Simulation summary

Calculations on Hf3WCo2Ge3 (Amm2) with rSCAN (remark: doubtful: it includes the strain energy of another functional's geometry) yield an E$_{form}$ of -0.5 eV/atom.